According to DFT-r2SCAN, Li7Nb12S24 (P-1) has an electronic DOS in a window of about ±0.4 eV centered on the Fermi energy of 0.381 states/eV per atom, a Hill-averaged shear modulus G<sub>H</sub> of 41.49 GPa, a VRH Young's modulus of 101.8 GPa, a Poisson's ratio (Hill) of 0.227, an aggregate compressional wave velocity V<sub>P</sub> of 5.295 km s⁻¹ and a speed of sound (shear waves, polycrystal) of 3.146 km s⁻¹.
At the DFT-HSE06 level, Li9 N1 Te3 (Pm-3m, #221) shows a strong-absorption edge at α = 10 × 10⁴ cm⁻¹ of 4.334 eV, a 589 nm reflectivity of 16.91 %, an optical constant n at 589 nm of 2.397, an imaginary part of the refractive index at 589 nm of 0.000, an optical constant n at 193 nm of 2.335 and an imaginary part of the refractive index at 193 nm of 1.972.
At the B3LYP level, Ag2CdSiS2Se2 (C2) (+1.6% uniaxial strain along [010], other dimensions held) shows a calculated band-gap energy of 1.97 eV.
According to DFT (LDA), Ag2 Mg3 Sn1 Zr2 (Fmmm, #69) has an electronic DOS in a window of about ±0.2 eV centered on the Fermi energy of 0.622 states/eV per atom.
At the B3LYP level, sodium lanthanum titanate (P4/mmm, #123) shows a calculated band-gap energy of 3.71 eV.
At the DFT-r2SCAN level, Hg4 S1 Se1 Te2 (P1, #1) shows a mean atomic volume of 31.6 Å^3/atom.
According to PBEsol+D3(BJ), Ag3 Ba2 Li1 Sn4 (P-4m2, #115) has a calculated band-gap energy of 0.00 eV.
According to DFT-r2SCAN, Ag3 Zn1 (Pm-3m, #221) has a C44 of 46.98 GPa, a Poisson's ratio (Hill) of 0.371, an aggregate compressional wave velocity V<sub>P</sub> of 3.836 km s⁻¹, a speed of sound (shear waves, polycrystal) of 1.736 km s⁻¹ and an elastic Debye temperature θ<sub>D</sub> of 228.7 K.
According to DFT-r2SCAN, D019 Ni<sub>3</sub>Sn (under 4 GPa) has an a-axis lattice constant of 5.213 Å, a lattice constant c of 4.183 Å, a calculated density of 9.942 g/cm3, a mean nearest-neighbour distance of 2.525 Å, a shortest Sn–neighbor distance in the first coordination shell of 2.607 Å and a longest Sn–neighbour distance in the first coordination sphere of 2.614 Å. As measured, Ni3Sn (LT, Mg3Cd type, P63/mmc) at ambient pressure has a = 5.296 Å (XRD).
According to vdW-DF, Mg2 O7 Zn5 (Imm2, #44) (ordered, space group Imm2, 48% unlike pairs) has a mean atomic volume of 12.8 Å^3/atom.
At the PET-OMat-S (machine-learned potential) level, Pb1 Pd7 (Fm-3m, #225) shows a mean atomic volume of 16.3 Å^3/atom.
At the MS0 level, La2PtAs2 (P63/mmc) shows an electronic DOS in a window of about ±0.2 eV centered on the Fermi energy of 0.150 states/eV per atom.
At the DFT-HSE06 level, As1 Ba5 Bi1 O2 (Cm, #8) shows a calculated E<sub>g</sub> (direct) of 1.702 eV.
According to DFT-r2SCAN, Pd6Se (R-3m) (-2% uniaxial strain along [1-100]) (remark: doubtful: the average over energy may be far from the value at the Fermi level itself, and can even change the other way) has an electronic DOS in a window of about ±0.2 eV centered on the Fermi energy of 0.808 states/eV per atom.
According to PET-MAD-S 1.6 (machine-learned potential), Ag2 Al7 Y3 (R-3m, #166) has a compression modulus of 79 GPa.
At the DFT-PBEsol level, Mo4 W1 (C2/m, #12) shows an electronic DOS in a window of about ±0.2 eV centered on the Fermi energy of 0.610 states/eV per atom.
At the DFT-r2SCAN level, Lu5 P1 Se4 (I4/mmm, #139) shows a calculated density of 9.247 g/cm3, a mean nearest-neighbour distance of 2.737 Å, an a-axis lattice constant of 3.916 Å, a lattice constant c of 28.61 Å and a mean bond length between the P site and its 6 nearest neighbours of 2.714 Å.
According to DFT-PBEsol, Ag2 Mg1 S4 Si1 (Pmn2<sub>1</sub>, #31) has a mean atomic volume of 21.0 Å^3/atom.
At the DFT-PBEsol level, F6 Fe1 K1 (R-3, #148) shows a calculated band-gap energy of 1.51 eV.
According to rVV10, C<sub>6</sub>H<sub>4</sub>N<sub>2</sub>O<sub>4</sub> (P2<sub>1</sub>/c, #14) has a calculated E<sub>g</sub> (direct) of 2.263 eV.
At the MACE-MPA-0 (machine-learned potential) level, As1 Sc1 Zr2 (Cmcm, #63) shows a Hill-averaged shear modulus G<sub>H</sub> of 40.45 GPa, a VRH Young's modulus of 106.0 GPa, a Poisson's ratio (Hill) of 0.310, an aggregate compressional wave velocity V<sub>P</sub> of 4.964 km s⁻¹, a speed of sound (shear waves, polycrystal) of 2.603 km s⁻¹ and an elastic Debye temperature θ<sub>D</sub> of 314.1 K.
According to DFT-r2SCAN, In4Sn4SbP3 (P-43m) (remark: doubtful) has an electronic DOS in a window of about ±0.4 eV centered on the Fermi energy of 0.369 states/eV per atom.
According to DFT-r2SCAN, Pb4 S2 Se3 Sn1 (R-3m, #166) has a mean atomic volume of 27.9 Å^3/atom.
At the rMGGAC level, Ge2 Ir1 La1 Mg1 (I-4m2, #119) (uniaxial strain ε = +3.6% along [001]) shows an electronic DOS in a window of about ±0.2 eV centered on the Fermi energy of 0.404 states/eV per atom.